Calculated properties

crystal & case & functional & Ge-Cl distance at the transition state (a bond that the reaction forms) [Å] & Si-H distance at the transition state (a bond that the reaction forms) [Å] & Cl-H distance at the transition state (a bond that the reaction breaks) [Å] & Ge-Si distance at the transition state (a bond that the reaction breaks) [Å] & lower bound on the transition state's imaginary frequency [cm-1] \\
\hline
Si(111) surface with each topmost Si atom bonded to one H atom & etch step (*Si)GeBr3 + HCl(g) → *SiH + GeBr3Cl(g) (HCl breaking the last Ge-Si back bond), periodic slab with a lateral area of 1.15 nm² & r2SCAN+rVV10 & 2.60 & 1.81 & 1.79 & 2.93 & 929 \\